Calculations on a neutral Nb vacancy (next to 4 C and 1 N) in TiNbCN (P-6m2) (36-atom cell) with vdW-DF-C09 yield a N(E) within ~0.4 eV of EF of 0.390 states/eV per atom.